First-principles data

crystal; case; theory; remark; PL FWHM (0 K, hole capture, initial charge -4) [eV]
baddeleyite-type HfO₂; Pd_Hf, total magnetic moment 1 μB for q = -3 and 0 μB for q = -4; HSE06; "it has rearranged away from the named sites; a lower electronic state was found; one vibration describes it poorly; the host also self-traps holes; such values missed their lab check"; 0.40